Calculated properties

We ran LDA on a neutral H interstitial in SrZnB2O5 in C2 (27-atom cell, from the pure elements) (remark: doubtful: it includes the strain energy of another functional's geometry) and found that its defect formation energy is 2.2 eV.
We ran PET-OMat-S (machine-learned potential) on neutral B at an interstitial site in TaW7 in R-3m, rhombohedral (32-atom supercell, W-rich conditions) and found that its defect formation energy is 2.0 eV.
When a neutral Cu vacancy defect in CuZn2GaSe4 in R3m, rhombohedral (supercell size: 32 atoms, reference: pure elements) is calculated with PET-OMAD-S (machine-learned potential), the defect formation energy is 0.6 eV.
We ran r2SCAN on a neutral Ba vacancy defect in BaCu4Se3 in Cmcm, orthorhombic (supercell size: 32 atoms, reference: pure elements) and found that its defect formation energy is 4.8 eV.
When a neutral Ca vacancy in Ca2ZnGa7 in P-4m2 (30-atom cell, from the pure elements) is calculated with PET-OMAD-S (machine-learned potential), the defect formation energy is 2.5 eV.
We ran LDA on a neutral Ga interstitial in Co2GaGe2 in P-3m1 (30-atom cell, from the pure elements) (remark: doubtful: it includes the strain energy of another functional's geometry) and found that its defect formation energy is 2.1 eV.
When a neutral N vacancy defect (site 3 of 3) in ScInGaN3 in C2, monoclinic (supercell size: 36 atoms, reference: pure elements) is calculated with HSE06 (remark: doubtful: it includes the strain energy of another functional's geometry), the defect formation energy is 2.9 eV.
We ran HSE06 on a neutral Sb antisite on the Bi site in Sr3Pd6Bi2Sb in P-3m1, trigonal (supercell size: 36 atoms, reference: pure elements) (remark: doubtful: it includes the strain energy of another functional's geometry) and found that its defect formation energy is -0.3 eV.
We ran r2SCAN+SOC on neutral H at an interstitial site in ordered W0.375Mo0.625 in P4mm, tetragonal (32-atom supercell, W-rich conditions) (remark: doubtful: it includes the strain energy of another functional's geometry) and found that its defect formation energy is 0.7 eV.
When a neutral Pb vacancy (site 6 of 7) in Pb7S3SeTe3 in Cm (42-atom cell, from the pure elements) is calculated with r2SCAN+rVV10 (remark: doubtful: it includes the strain energy of another functional's geometry), the defect formation energy is 2.6 eV.
When a neutral O vacancy defect (site 1 of 4) in Hf2TiN2O3 in Amm2, orthorhombic (supercell size: 48 atoms, reference: pure elements) is calculated with r2SCAN (remark: doubtful: it includes the strain energy of another functional's geometry), the defect formation energy is 6.8 eV.
When a neutral Ir vacancy defect in IrPt6Pd in P4/mmm, tetragonal (supercell size: 32 atoms, reference: pure elements) is calculated with SCAN (remark: doubtful: it includes the strain energy of another functional's geometry), the defect formation energy is 0.0 eV.